Calculated properties

ruthenium monosilicide (Pm-3m, cubic), ruthenium vacancy (VRu) | RPBE (remark: the same calculation in r2SCAN missed its lab check on diffusion in compounds) | E<sub>f</sub>,eff (300 °C, stoichiometric composition) 0.66 eV
Ti vacancy on Al/Ti-terminated L10 TiAl(110), unreconstructed surface | DFT (PBEsol) (remark: not checked against measurements; uses lower magnetic states in which it wasn't relaxed) | effective energy of formation at 300 °C with respect to the bulk stoichiometric crystal 1.13 eV
adatom of rhodium on the CsCl-type RhAl(211) surface terminated by both Al and Rh atoms, unreconstructed surface | RPBE (remark: not checked against measurements; this ideal face wouldn't be stable in equilibrium) | effective energy of formation at 300 °C with respect to the bulk stoichiometric crystal 0.97 eV
Ni2Si (Pnma), Si on Ni's site paired with one Ni vacancy | DFT (PBEsol) (remark: the same calculation in r2SCAN missed its lab check on diffusion in compounds) | E<sub>f</sub>,eff (300 °C, stoichiometric composition) 2.95 eV